DFT results

hybrid DFT (HSE06) run on BN in F-43m, vacancy of B, net spin 2 μB at charge -1 and 1 μB at charge -2 (remark: such values missed their lab check) finished: relaxation energy (charge -1, from the geometry of charge -2) = 0.47 eV, Huang Rhys factor (charge -1, from the geometry of charge -2) = 4.3, effective phonon energy (charge -1, along the -1/-2 configuration coordinate) = 93 meV, relaxation energy (charge -2, from the geometry of charge -1) = 0.51 eV, Huang Rhys factor (charge -2, from the geometry of charge -1) = 4.1, effective phonon energy (charge -2, along the -1/-2 configuration coordinate) = 111 meV
hybrid DFT (HSE06) run on beta-silicon nitride in P6_3/m, hafnium–vacancy defect pair (Hf_Si–V_N), on the N site with 3 Si neighbours at a mean 1.73 Å, net spin 0 μB at charge +3 and 1 μB at charge +2, in a metastable form at charge +2 (remark: one charge is never the lowest (negative U); such values missed their lab check) finished: relaxation energy (charge +3, from the geometry of charge +2) = 1.50 eV, relaxation energy (charge +2, from the geometry of charge +3) = 1.94 eV
hybrid DFT (HSE06) run on diamond cubic Si in Fd-3m, Pt on Si's site next to interstitial C, net spin 0 μB at charge 0 and 1 μB at charge -1, in a metastable form at charge 0 (remark: the same atoms are lower as another defect; a lower electronic state was found; such values missed their lab check) finished: relaxation energy (charge 0, from the geometry of charge -1) = 0.34 eV, Huang Rhys factor (charge 0, from the geometry of charge -1) = 16, effective phonon energy (charge 0, along the 0/-1 configuration coordinate) = 21 meV, relaxation energy (charge -1, from the geometry of charge 0) = 0.35 eV, Huang Rhys factor (charge -1, from the geometry of charge 0) = 16, effective phonon energy (charge -1, along the 0/-1 configuration coordinate) = 21 meV
hybrid DFT (HSE06) run on monoclinic gallium oxide, rhenium atom occupying a gallium lattice site (Re_Ga), on the Ga site with 6 O neighbours at a mean 2.00 Å, net spin 0 μB at charge +4 and 1 μB at charge +3, in a metastable form at charge +4 (remark: such values missed their lab check) finished: relaxation energy (charge +4, from the geometry of charge +3) = 1.03 eV, Huang Rhys factor (charge +4, from the geometry of charge +3) = 29, effective phonon energy (charge +4, along the +4/+3 configuration coordinate) = 29 meV, relaxation energy (charge +3, from the geometry of charge +4) = 1.18 eV, Huang Rhys factor (charge +3, from the geometry of charge +4) = 31, effective phonon energy (charge +3, along the +4/+3 configuration coordinate) = 32 meV
DD-r²SCAN run on 4H-silicon carbide, phosphorus–vacancy defect pair (P_Si–V_C), on the quasi-cubic site of C and the quasi-cubic site of Si, net spin 0 μB at charge +1 and 1 μB at charge 0, in a metastable form at charge +1 (remark: such values missed their lab check) finished: relaxation energy (charge +1, from the geometry of charge 0) = 0.55 eV, Huang Rhys factor (charge +1, from the geometry of charge 0) = 13, effective phonon energy (charge +1, along the +1/0 configuration coordinate) = 37 meV, relaxation energy (charge 0, from the geometry of charge +1) = 0.53 eV, Huang Rhys factor (charge 0, from the geometry of charge +1) = 12, effective phonon energy (charge 0, along the +1/0 configuration coordinate) = 39 meV
HISS run on wurtzite gallium nitride, calcium–vacancy defect pair (Ca_Ga–V_Ga), net spin 0 μB at charge 0 and 1 μB at charge -1 (remark: a lower electronic state was found; such values missed their lab check) finished: relaxation energy (charge 0, from the geometry of charge -1) = 1.11 eV, Huang Rhys factor (charge 0, from the geometry of charge -1) = 24, effective phonon energy (charge 0, along the 0/-1 configuration coordinate) = 43 meV, relaxation energy (charge -1, from the geometry of charge 0) = 1.11 eV, Huang Rhys factor (charge -1, from the geometry of charge 0) = 25, effective phonon energy (charge -1, along the 0/-1 configuration coordinate) = 40 meV
hybrid DFT (HSE06) run on antimonselite (antimony selenide), tantalum atom occupying an antimony lattice site (Ta_Sb), on the 4c site with 5 Se neighbours at a mean 2.84 Å (remark: unreliable, as a larger cell changes the relaxation energy greatly) finished: relaxation energy (hole capture at charge +1) = 0.10 eV, mean phonon energy (hole capture at charge +1) = 19 meV
HISS run on polar orthorhombic hafnium oxide in Pca2_1, carbon atom occupying an oxygen lattice site (C_O), on the O site with 4 Hf neighbours at a mean 2.18 Å, net spin 0 μB at charge +4 and 1 μB at charge +3, in a metastable form at charge +4 (remark: it has rearranged away from the named sites; such values missed their lab check) finished: relaxation energy (charge +4, from the geometry of charge +3) = 1.65 eV, Huang Rhys factor (charge +4, from the geometry of charge +3) = 51, effective phonon energy (charge +4, along the +4/+3 configuration coordinate) = 28 meV, relaxation energy (charge +3, from the geometry of charge +4) = 1.69 eV, Huang Rhys factor (charge +3, from the geometry of charge +4) = 46, effective phonon energy (charge +3, along the +4/+3 configuration coordinate) = 33 meV
DD-RSH-CAM run on zinc-blende BP in F-43m, K on B's site (remark: not converged with the cell's size; unreliable, as a larger cell changes the relaxation energy greatly) finished: relaxation energy (electron capture at charge +1) = 0.09 eV, mean phonon energy (electron capture at charge +1) = 70 meV
DD-r²SCAN run on zincblende Si0.5Ge0.5, carbon–vacancy defect pair (C_Si–V_Ge), an ordered alloy, net spin 0 μB at charge 0 and 1 μB at charge -1 (remark: the same atoms are lower as another defect; the spin is unsure; may be a broken-symmetry spin state; such values missed their lab check) finished: relaxation energy (charge 0, from the geometry of charge -1) = 0.23 eV, Huang Rhys factor (charge 0, from the geometry of charge -1) = 18, effective phonon energy (charge 0, along the 0/-1 configuration coordinate) = 13 meV, relaxation energy (charge -1, from the geometry of charge 0) = 0.28 eV, Huang Rhys factor (charge -1, from the geometry of charge 0) = 18, effective phonon energy (charge -1, along the 0/-1 configuration coordinate) = 15 meV
hybrid DFT (HSE06) run on sinoite (disilicon dinitride oxide), antimony atom occupying a silicon lattice site (Sb_Si), net spin 1 μB at charge -2 and 0 μB at charge -3, in a metastable form at charge -3 (remark: one charge is never the lowest (negative U); the same atoms are lower as another defect; such values missed their lab check) finished: relaxation energy (charge -2, from the geometry of charge -3) = 1.27 eV, Huang Rhys factor (charge -2, from the geometry of charge -3) = 31, effective phonon energy (charge -2, along the -2/-3 configuration coordinate) = 35 meV, relaxation energy (charge -3, from the geometry of charge -2) = 1.34 eV, Huang Rhys factor (charge -3, from the geometry of charge -2) = 35, effective phonon energy (charge -3, along the -2/-3 configuration coordinate) = 33 meV
DD-r²SCAN run on tetragonal germanium dioxide, palladium atom occupying a germanium lattice site (Pd_Ge), net spin 0 μB at charge 0 and 1 μB at charge -1 (remark: such values missed their lab check) finished: relaxation energy (charge 0, from the geometry of charge -1) = 1.10 eV, Huang Rhys factor (charge 0, from the geometry of charge -1) = 15, effective phonon energy (charge 0, along the 0/-1 configuration coordinate) = 67 meV, relaxation energy (charge -1, from the geometry of charge 0) = 1.17 eV, Huang Rhys factor (charge -1, from the geometry of charge 0) = 16, effective phonon energy (charge -1, along the 0/-1 configuration coordinate) = 68 meV
DD-r²SCAN run on cubic yttrium oxide, chlorine atom occupying an oxygen lattice site (Cl_O), net spin 0 μB at charge +1 and 1 μB at charge 0 (remark: such values missed their lab check) finished: relaxation energy (charge +1, from the geometry of charge 0) = 1.36 eV, Huang Rhys factor (charge +1, from the geometry of charge 0) = 36, effective phonon energy (charge +1, along the +1/0 configuration coordinate) = 34 meV, effective phonon energy (charge 0, along the +1/0 configuration coordinate) = 35 meV
HISS run on IGZO (InGaZnO4) in P2/m, aluminum–vacancy defect pair (Al_Zn–V_Zn), with its cations ordered, net spin 1 μB at charge 0 and 0 μB at charge -1 (remark: one charge is never the lowest (negative U); such values missed their lab check) finished: relaxation energy (charge 0, from the geometry of charge -1) = 1.20 eV, Huang Rhys factor (charge 0, from the geometry of charge -1) = 43, effective phonon energy (charge 0, along the 0/-1 configuration coordinate) = 24 meV, relaxation energy (charge -1, from the geometry of charge 0) = 1.63 eV, Huang Rhys factor (charge -1, from the geometry of charge 0) = 45, effective phonon energy (charge -1, along the 0/-1 configuration coordinate) = 33 meV
DFT (r2SCAN) run on antiferrodistortive strontium titanate, copper atom occupying a titanium lattice site (Cu_Ti), net spin 0 μB at charge +1 and 1 μB at charge 0 (remark: depends on the cell's size; may include a distortion of the host itself; such values missed their lab check) finished: relaxation energy (charge +1, from the geometry of charge 0) = 0.86 eV, Huang Rhys factor (charge +1, from the geometry of charge 0) = 21, effective phonon energy (charge +1, along the +1/0 configuration coordinate) = 31 meV, relaxation energy (charge 0, from the geometry of charge +1) = 1.06 eV, Huang Rhys factor (charge 0, from the geometry of charge +1) = 23, effective phonon energy (charge 0, along the +1/0 configuration coordinate) = 39 meV
hybrid DFT (HSE06) run on alpha-quartz SiO2 in P3221, C on O's site next to interstitial Li, net spin 0 μB at charge +3 and 1 μB at charge +2 (remark: the same atoms are lower as another defect; one charge is never the lowest (negative U); the pair isn't bound at some charges; an unsure charge correction; such values missed their lab check) finished: relaxation energy (charge +3, from the geometry of charge +2) = 1.45 eV, Huang Rhys factor (charge +3, from the geometry of charge +2) = 23, effective phonon energy (charge +3, along the +3/+2 configuration coordinate) = 56 meV, relaxation energy (charge +2, from the geometry of charge +3) = 1.50 eV, Huang Rhys factor (charge +2, from the geometry of charge +3) = 22, effective phonon energy (charge +2, along the +3/+2 configuration coordinate) = 61 meV
DFT (r2SCAN) run on wurtzite aluminum nitride in P6_3mc, silver atom occupying an aluminum lattice site (Ag_Al), net spin 1 μB at charge -1 and 0 μB at charge -2 (remark: such values missed their lab check) finished: relaxation energy (charge -1, from the geometry of charge -2) = 0.57 eV, Huang Rhys factor (charge -1, from the geometry of charge -2) = 13, effective phonon energy (charge -1, along the -1/-2 configuration coordinate) = 32 meV, relaxation energy (charge -2, from the geometry of charge -1) = 0.63 eV, Huang Rhys factor (charge -2, from the geometry of charge -1) = 16, effective phonon energy (charge -2, along the -1/-2 configuration coordinate) = 30 meV
HISS run on wurtzite ZnO in P63mc, Ga on Zn's site next to a vacancy of O, net spin 0 μB at charge +3 and 1 μB at charge +2, in a metastable form at charge +3 (remark: one charge is never the lowest (negative U); the pair isn't bound at some charges; from an extrapolated curve; such values missed their lab check) finished: relaxation energy (charge +2, from the geometry of charge +3) = 1.31 eV, Huang Rhys factor (charge +2, from the geometry of charge +3) = 55
DFT (r2SCAN) run on rhombohedral lanthanum aluminate, iron atom occupying an aluminum lattice site (Fe_Al), net spin 4 μB at charge +1 and 5 μB at charge 0 (remark: such values missed their lab check) finished: relaxation energy (charge +1, from the geometry of charge 0) = 0.92 eV, Huang Rhys factor (charge +1, from the geometry of charge 0) = 19, effective phonon energy (charge +1, along the +1/0 configuration coordinate) = 39 meV, relaxation energy (charge 0, from the geometry of charge +1) = 1.17 eV, Huang Rhys factor (charge 0, from the geometry of charge +1) = 24, effective phonon energy (charge 0, along the +1/0 configuration coordinate) = 42 meV
DD-r²SCAN run on zincblende zinc sulfide, sulfur antisite on the zinc site (S_Zn), net spin 0 μB at charge 0 and 1 μB at charge -1 (remark: a lower electronic state was found; such values missed their lab check) finished: relaxation energy (charge 0, from the geometry of charge -1) = 0.95 eV, relaxation energy (charge -1, from the geometry of charge 0) = 1.30 eV
DD-r²SCAN run on ZB indium phosphide, indium antisite on the phosphorus site (In_P), net spin 3 μB at charge +1 and 2 μB at charge 0 (remark: such values missed their lab check) finished: relaxation energy (charge +1, from the geometry of charge 0) = 0.25 eV, Huang Rhys factor (charge +1, from the geometry of charge 0) = 17, effective phonon energy (charge +1, along the +1/0 configuration coordinate) = 13 meV, relaxation energy (charge 0, from the geometry of charge +1) = 0.27 eV, Huang Rhys factor (charge 0, from the geometry of charge +1) = 17, effective phonon energy (charge 0, along the +1/0 configuration coordinate) = 15 meV
r²SCAN+rVV10 with HSE06 band edges run on Bi3 Sb1 Te6 in R-3m, arsenic interstitial defect (As_i), an ordered alloy (remark: a lower state may be missing; unreliable, as a larger cell changes the relaxation energy greatly; this method missed its lab check on levels) finished: relaxation energy (hole capture at charge -1) = 0.06 eV
DD-r²SCAN run on rutile titanium dioxide, palladium atom occupying a titanium lattice site (Pd_Ti), net spin 1 μB at charge +1 and 0 μB at charge 0 (remark: the same atoms are lower as another defect; depends on the cell's size; from an extrapolated curve; such values missed their lab check) finished: relaxation energy (charge +1, from the geometry of charge 0) = 0.96 eV, Huang Rhys factor (charge +1, from the geometry of charge 0) = 27
HISS run on alpha-alumina in R-3c, tantalum interstitial defect (Ta_i), net spin 1 μB at charge +4 and 0 μB at charge +3 (remark: the same atoms are lower as another defect; a lower electronic state was found; an unsure charge correction; such values missed their lab check) finished: relaxation energy (charge +4, from the geometry of charge +3) = 1.54 eV, relaxation energy (charge +3, from the geometry of charge +4) = 2.61 eV